Cd3Zn2SeTe4 [Cm] was studied in B1WC, where its computed energy gap equals 1.35 eV.

Within r2SCAN+D3(BJ), Al substituting for Zn (AlZn) (site 2 of 2) in CdZn₂S₃ [#186] (substituted fraction x = 1/16) (remark: doubtful: the moment doesn't fit the electron count, so bands are partly filled on this k-mesh) is found to have a net μ_spin per cell of 0.554 μ_B and a maximum local spin moment of 0.026 μ_B.